Computed values

[LDA] molybdenum ditelluride (MoTe2), nanosheet, +4.5% uniaxial strain in its plane, at right angles to a shortest lattice vector: calculated minimum direct band gap = 1.056 eV
[GW (G0W0@PBE)] InAlPAs (Pmm2), at 1 GPa: calculated minimum direct band gap = 1.514 eV